First-principles data

With PET-OMAD-S (machine-learned potential), we obtain for a neutral Ru antisite on the Zn site (Ru<sub>Zn</sub>) in RuSn<sub>4</sub>Zn (space group I4/mcm) (24-atom supercell, referenced to the pure elements) a defect formation enthalpy ΔH<sub>f</sub> of 0.13 eV.
Calculations on a neutral missing Zr atom (V<sub>Zr</sub>) in AgSnZnZr (space group Pmmm) (calculated in a cell of 32 atoms) with DFT-PBEsol yield a density of electronic states g(E) within roughly 0.4 eV on either side of the Fermi level of 0.438 states/eV per atom.
With DFT-r2SCAN, we obtain for vanadium-site Hf (Hf<sub>V</sub>) in Ge<sub>2</sub>Pt<sub>7</sub>V (space group I4/mmm) (1-in-5 replacement) a lattice parameter a of 3.968 Å, a length of lattice vector c of 20.32 Å, a mean distance between the dopant and its 12 nearest neighbours of 2.820 Å and a volume change per atom of 0.647 %.
Calculations on Mg-site Re (Re<sub>Mg</sub>) in hexagonal magnesium diboride (1-in-24 replacement) with r2SCAN+SOC yield a density of electronic states g(E) within roughly 0.4 eV on either side of the Fermi level of 0.209 states/eV per atom.
Calculations on As<sub>3</sub>Cd<sub>4</sub>Cs<sub>2</sub>Rb<sub>2</sub>Sb (space group I4mm) with DFT-HSE06 yield a formation energy from the elements of -0.47 eV/atom.
Calculations on the (101) facet of Al<sub>3</sub>MgRu<sub>2</sub> (space group P4/mmm) (d<sub>slab</sub> = 11.7 Å) with SevenNet-l3i5 (machine-learned potential) yield a surface energy σ of 1.92 J/m².
With DFT-r2SCAN, we obtain for neutral interstitial C (C<sub>i</sub>) in C<sub>4</sub>Hf<sub>2</sub>NbTa (space group R-3m) (calculated in a cell of 32 atoms) a density of electronic states g(E) within roughly 0.4 eV on either side of the Fermi level of 0.254 states/eV per atom.
Calculations on a neutral missing Hf atom (V<sub>Hf</sub>) (next to 3 C and 3 N) in C<sub>5</sub>Hf<sub>8</sub>N<sub>3</sub> (space group R-3m) (32-atom supercell, referenced to the pure elements) with MS-B86bl (remark: doubtful: it includes the strain energy of another functional's geometry) yield a defect formation enthalpy ΔH<sub>f</sub> of 5.73 eV.